We ran rev-vdW-DF2 on the reaction Si(CH3)3(N(C(CH3)(NCH3))(CH3))* → Si(CH3)2(N(C(CH3)(NCH3))(CH3))* + CH3* on Ru(0001) and found that its Si-C distance in the transition state (breaking bond) is 1.99 Å, its magnitude of the transition state's imaginary frequency (rigid slab) is 184 cm-1, its net Bader charge on the adsorbate in the transition state is -0.30 e and its zero-point correction to the forward barrier is -0.03 eV.
We ran RPBE at r2SCAN's lattice on the S_O–B_Si center in α-quartz silica (charge 0, C1 symmetry, local vibrational mode: the highest of 4, mainly a stretch of O-B) (remark: its lab check passed, but had no case like this) and found that its harmonic wavenumber is 1212 cm-1.
When the H_i–Cu_Zn center in wurtzite zinc oxide (charge 0, Cs symmetry, local vibrational mode: the highest of 4, mainly a stretch of O-H) is calculated with r²SCAN, the harmonic wavenumber is 3288 cm-1, the harmonic wavenumber (D in place of the defect's H) is 2394 cm-1 and the harmonic wavenumber (¹⁸O in place of ¹⁶O at an O 0.99 Å from the defect's H) is 3277 cm-1.
When the reaction Al(OCH3)* + 2 F* → Al vacancy + AlF2(OCH3)(g) at a top Al atom (originally bonded to 3 O and 3 F) on fluorinated α-Al2O3(0001), with 15.3 F per nm² (1.37 nm² cell) is calculated with r2SCAN+rVV10 (remark: not checked against measurements), the desorption energy of the etch product is 5.18 eV.
When an ordered monolayer of the thiol C12H10S (R-SH → RS* + ½ H2, R = biphenyl-4-yl) on clean Mo(110) (grafting density 3.58 molecules/nm², 1 per simulation cell) is calculated with rev-vdW-DF2 (remark: this kind of calculation missed its lab check; such tilts were far too large), the tilt of the tails from the surface normal is 42 degrees.
When the gas-phase reaction WEtF5 → WF5 + Et is calculated with PBE0-D3(BJ), the bond dissociation enthalpy at 298 K is 188.3 kJ/mol and the reaction entropy at 298 K and 1 bar is 204 J/(mol K).
We ran harmonic transition-state theory on r2SCAN+rVV10//rev-vdW-DF2 on the decomposition N(CH3)2* → CH3NCH2* + H* over Al-terminated γ-TiAl(110) (remark: the same calculation in rev-vdW-DF2 missed its lab check on barriers; the slab's lower magnetic state isn't used) and found that its log10 of the forward rate constant in s⁻¹ (200 °C) is 1.1, its log10 of the forward rate constant in s⁻¹ (300 °C) is 3.2, its log10 of the forward rate constant in s⁻¹ (400 °C) is 4.7 and its log10 of the backward rate constant in s⁻¹ (300 °C, per site at unit coverages) is 2.8.
We ran HSE06 on the point defect Ge_N in wurtzite aluminum nitride (#186) (spin state with total moment 1 μB for defect charge +4 and 2 μB for defect charge +3) (remark: one charge is never the lowest (negative U); an unsure charge correction; such values missed their lab check) and found that its emission width at 0 K (electron capture at charge +4) is 0.55 eV.
When an In atom (bonded to 5 O; 2.78 Å from the defect) at an O vacancy holding two H (charge +2; as one H on metal and a hydroxyl; the missing O was bonded to 2 In and 1 Ga; nearest metals Ga at 1.9 Å, In at 2.3 Å, In at 2.3 Å, Ga at 3.6 Å and In at 3.7 Å) in a-In-Ga-O (cation ratio In:Ga = 1:1) is calculated with r²SCAN (remark: such values missed their lab check, which had only other elements; a learned potential made the glass), the quadrupole coupling C_Q of ¹¹⁵In is 204 MHz and the field-gradient asymmetry η is 0.59.
We ran r2SCAN+rVV10 on monoclinic ZrO2, space group P21/c, doped with praseodymium (6.25% of cation sites) and containing 1.56% compensating oxygen vacancies (stress-free, Zr30Pr2O63 SQS supercell, one configuration) and found that its monoclinic angle is 98.7 degrees and its volume per cation site is 35.51 Å³.
We ran HSE06 on the point defect Fe_i in 4H-silicon carbide (4H polytype, charge -1, spin 1/2, about C1 symmetry, nucleus: Si with 4 C at 1.88 to 2.03 Å and 1 Fe at 2.19 Å, 2.19 Å from the atom with the most spin) (remark: the isotropic part lacks core polarization) and found that its principal ²⁹Si hyperfine value (smallest in size) is 3.50 MHz, its principal ²⁹Si hyperfine value (middle in size) is 16.2 MHz and its principal ²⁹Si hyperfine value (largest in size) is 16.5 MHz.
We ran scalar-relativistic r2SCAN on an isolated pair of neutral K and Ti atoms (lowest electronic state found, positive if the Ti end is positive) and found that its dipole moment (0.5 Å apart) is 1.00 D, its dipole moment (0.6 Å apart) is 0.30 D, its dipole moment (0.7 Å apart) is 0.95 D, its dipole moment (0.8 Å apart) is 1.05 D, its dipole moment (0.9 Å apart) is 0.84 D and its dipole moment (1 Å apart) is 0.28 D.
We ran rev-vdW-DF2 on r2SCAN+rVV10 geometries on single Ag atom on freestanding monolayer 1H-MoSe2 with one Mo and three adjacent Se atoms removed from the upper face (remark: the same calculation in r2SCAN+rVV10 missed its lab check) and found that its binding energy (at its deepest site, against the free atom, positive if bound) is 2.35 eV, its energy relative to the free atom (at the transition state for passing through) is -2.12 eV, its energy relative to an adatom on the pristine sheet (at its deepest site) is -1.66 eV and its energy relative to an adatom on the pristine sheet (at the transition state for passing through) is -1.42 eV.
When the point defect Cu_Ir in iridium (Ir) (#225) is calculated with LAK + defect scattering theory, the residual resistivity in the dilute limit is 3.80 μΩ cm per at.%.
When Ni dissolved in dimolybdenum carbide (Mo2C) (#60) (rich conditions defined by equilibrium with the elemental solids or by vacancy formation energies falling to zero, other intermetallic or compound phases disregarded) is calculated with r²SCAN (remark: this method missed its lab check; this route is in doubt), the equilibrium activation energy of diffusion by Mo vacancies, from its most stable site (Mo-rich) is 4.92 eV and the equilibrium activation energy of diffusion by Mo vacancies, from its most stable site (C-rich) is 4.67 eV.
When the reaction H* + H* → H2(g) (recombinative desorption) at the two atoms of the upper terrace's last dimer (Si-H and Ge-H) on (001)-oriented silicon with an otherwise bare 2×1 surface and rebonded SB step edges (slab model with a 4.73 nm² lateral cell) is calculated with transition-state theory on HSE06-D3(BJ)//r2SCAN+rVV10 (remark: r2SCAN+rVV10 missed its lab check on barriers; its electronic state is in doubt; the steps were kept buckled, though a level form with spins is lower in some methods), the log10 of the rate constant of crossing the barrier in s⁻¹ (400 °C) is -2.4, the log10 of the rate constant of crossing the barrier in s⁻¹ (600 °C) is 1.3, the log10 of the rate constant of crossing the barrier in s⁻¹ (800 °C) is 3.6 and the log10 of the rate constant of crossing the barrier in s⁻¹ (1000 °C) is 5.2.
We ran RPBE//r2SCAN+rVV10 on the reaction C4H9S* + NH3 → BuSH + NH2* at a full inhibitor layer of butanethiol (bound by BuSH → C4H9S* + ½ H2; 6.1 per nm²) on clean Cu(111) (1.48 nm² of surface per supercell) (remark: r2SCAN+rVV10 missed its lab check on layers' densities and losses; a higher saddle may lie on the way) and found that its transition-state energy (relative to the separated reactants) is 2.55 eV.
When an ordered monolayer of the phosphonic acid C8H19O3P (R-PO(OH)2 → RPO3H* + ½ H2, R = octyl) on bare TiN(100) (3.74 molecules per nm², 1 per cell) is calculated with r2SCAN+rVV10 on rev-vdW-DF2 geometries (remark: this kind of calculation missed its lab check; such changes were mostly too negative), the change in work function on coating is 0.53 eV.
We ran r2SCAN on HSE06 geometries on the point defect Zn_In in bixbyite indium oxide (#206) (charge +1, spin 1, on the In site with 6 O at a mean 2.19 Å, about C2 symmetry, nucleus: In with 6 O at 2.13 to 2.29 Å, 4.79 Å from the atom with the most spin, mean of 2 alike) (remark: a lower, rearranged state exists) and found that its net spin on the atom (in its Voronoi cell) is 0.000 electrons.
We ran r2SCAN+rVV10 on the reaction Si-H* + Si2Cl6 → Si-Cl* + SiH(SiCl3)Cl2 (ligand's swap with surface hydrogen; SiCl3 = trichlorosilyl) on Si(100)-(2×1):H (one H per dimer atom) (simulation box cross-sectional area: 1.18 nm2) and found that its length of the new Si-Cl bond in the product is 2.08 Å.
When an O atom (bonded to 1 In, 2 Ga and 1 Zn; 2.64 Å from the defect) at interstitial H (charge -1; as H on metal; nearest metals Ga at 1.7 Å, Zn at 1.8 Å, Ga at 2.9 Å, Zn at 2.9 Å and Ga at 3.2 Å) in InGaZnO4 in the amorphous phase is calculated with LAK on r2SCAN geometries (remark: such values missed their lab check; a learned potential made the glass; usually not the lowest form at this charge), the quadrupole coupling C_Q of ¹⁷O is -2.84 MHz.
When an inhibitor layer of trimethoxy(propyl)silane (bound by Si(nPr)(OMe)3 + H* → SiC5H13O2* + CH4O) on amorphous HfO2 with 6.7 OH per nm² (1.19 nm² cell, 0.8 molecules per nm²) is calculated with r2SCAN+rVV10 (remark: one patch of a glass that a learned potential made), the fraction of the surface covered by the molecules' van der Waals spheres is 0.42, the diameter of the widest opening is 6.3 Å and the mean height of the molecules' top atoms above the surface is 3.0 Å.
When Pd/1T-PtS2 monolayer with one upper-face S monovacancy (one Pd atom, no substrate) (adsorption from the upper side, 47 sheet atoms per supercell) is calculated with HSE06+rVV10 on r2SCAN+rVV10 geometries, the highest filled level relative to the vacuum (on the atom's side) is -6.74 eV and the lowest empty level relative to the vacuum (on the atom's side) is -4.31 eV.
When c-Si (Fd-3m) containing 1.5×10²¹ Te atoms per cm³ on lattice sites (3.12 at.%) (periodically repeated neutral dopants, lattice constants fixed at the undoped r2SCAN values, no SOC) is calculated with LAK on r2SCAN geometries (remark: the same calculation in HSE06 missed its lab check; the mass is rough, as the band is strongly mixed), the optical effective mass of the electrons is 0.406 m_e and the unscreened plasma energy is 3.24 eV.